Computed values

compound & case & functional & remark & result \\
\hline
unsupported (001) nanosheet comprising 6 cationic layers of orthorhombic Pca21-ZrO2 & polar axis ∥ c, 1×2 cell (53 Å²), per cell: 2 OH⁻ added on the (+) face, as many H⁺ on the (−) face, 1 mid-film Zr replaced by Sr, 1 O vacancy & LDA on r2SCAN+rVV10 geometries & not checked against measurements & dopant solution energy (rocksalt SrO consumed, monoclinic ZrO2 formed) 0.018 eV per Sr \\
unsupported (100) nanosheet comprising 6 cationic layers of orthorhombic Pca21-Hf0.5Zr0.5O2 & polar axis c, Hf and Zr in alternate planes, 1×2 cell, bare, doped with 1 Sr for Hf and 1 O vacancy per 51 Å² cell, dopants in the middle layers & one-shot HSE06 on r2SCAN+rVV10 orbitals and geometries & not checked against measurements & dopant solution energy (rocksalt SrO consumed, monoclinic HfO2 formed) 1.171 eV per Sr \\